First-principles data

Hf₃Se₂S₄ (C2/m) | HSE | computed least direct gap 2.33 eV | computed band gap with spin-orbit coupling 1.64 eV
BiSiAsO5 (R3) | HSE | computed least direct gap 4.90 eV | computed band gap with spin-orbit coupling 4.79 eV